Simulation summary

When Cu on Si's site in diamond cubic Si [Fd-3m] (charge 0, spin 1/2, about Cs symmetry, nucleus: Si with 4 Si at 2.36 to 2.37 Å, 3.87 Å from the atom with the most spin, mean of 2 alike) is calculated with hybrid DFT (HSE06) (remark: not the lowest state that a search found; not HSE06's ground state; may be spin-contaminated; sensitive to the k-mesh; the isotropic part lacks core polarization), the ²⁹Si isotropic hyperfine coupling constant is -12.4 MHz and the axial spin-dipolar term b of the ²⁹Si A-tensor (A∥ = a_iso + 2b) is -3.60 MHz.
We ran PBEsol on HSE06 geometries on a complex of a magnesium dopant on a silicon site and a carbon vacancy defect in 4H-SiC [P63mc] (4H polytype, charge -1, spin 1/2, on the hexagonal site of C and the quasi-cubic site of Si, about Cs symmetry, nucleus: Si with 4 C at 1.88 to 1.89 Å, 3.01 Å from the atom with the most spin) (remark: the isotropic part lacks core polarization) and found that its ²⁹Si isotropic hyperfine coupling constant is -26.4 MHz and its axial spin-dipolar term b of the ²⁹Si A-tensor (A∥ = a_iso + 2b) is -2.31 MHz.